Computed values

Na2UO4 (sodium monouranate) in Pbam, (100) slab, 11.4 Å thick film by DFT-HSE06 => electron affinity 3.12 eV
ordered Hf0.25Zr0.5Ti0.25S2 in P2, two-dimensional structure, 1-layer-thick film by mBEEF => electron affinity 5.66 eV
ordered In0.5Ga0.5Te in P-3m1, two-dimensional structure, 1-layer-thick film by DFT (LDA) (remark: doubtful) => electron affinity 4.37 eV
4H-germanium, (10-11) slab, 4.2 Å layer with hydrogen surface passivation by WC => electron affinity 3.10 eV
Cd2HgSSe2 in P3m1, (11-20) slab, 6.4 Å thick film by vdW-DF-cx => electron affinity 4.44 eV
RbAgS3 in C2/c, (001) slab, 14.0 Å thick film by DFT (LDA) => electron affinity 2.90 eV
YMoN3 in P2_1/m, (110) slab, 8.9 Å thick film by HISS+SOC => electron affinity 3.50 eV
BaCaCdPAs in Cmc2_1, (010) slab, 8.6 Å thick film by SCAN => electron affinity 1.54 eV
chalcopyrite Ga0.5Al0.5As, (110) slab, 18.0 Å thick film by DFT-HSE06 => electron affinity 4.02 eV
Ge3N4 (germanium nitride), (0001)-cut slab, ~8 Å thick by DFT-PBEsol => electron affinity 5.24 eV
B3NPAs in Cm, (010) surface, 7.4 Å film by DFT-HSE06 => electron affinity 4.02 eV
ordered AlP0.5As0.5 in I-42d, (110) slab, 3.9 Å thick film by HISS => electron affinity 3.49 eV